1. Hf2PtS3Se3 (Cm), sheet, 2 layers: r²SCAN+rVV10 calculated minimum vertical band gap 1.182 eV
2. Ta3Nb2N5 (P-6m2), C substituting for N (next to 6 Nb), 20% C: r2SCAN lattice parameter a 2.962 Å, unit-cell edge length c 14.38 Å, average of the 6 shortest interatomic distances from the doping site 2.223 Å, volume change per atom 1.111 %
3. α-ferrous molybdate (#12), Co incorporated on the Fe sublattice (site 1 of 2), 1 in 4: HSE06 electronic density of states near the Fermi level (within about 0.4 eV) 0.000 states/eV per atom, net spin magnetisation per cell 15 μB, highest spin moment of any atom 3.596 μB
4. Sb3Te2Se2(110) slab (#12), 12.2 Å film: HSE06 electronic density of states near the Fermi level (within about 0.2 eV) 0.214 states/eV per atom
5. BaCa2Mg9 (R-3m): PBEsol B_0 30 GPa
6. Rh4NiZn(010) slab (#12), 15.7 Å film: PBEsol surface energy per unit area 2.83 J/m²
7. In6Al3GaP10 (#5): SevenNet-0 (machine-learned potential) B_0 65 GPa
8. TaNb3W3Mo (#160), neutral Mo-on-Nb antisite defect (next to 6 Nb and 2 W), 32-atom cell, from the pure elements: WC (remark: doubtful: it includes the strain energy of another functional's geometry) defect formation energy -0.21 eV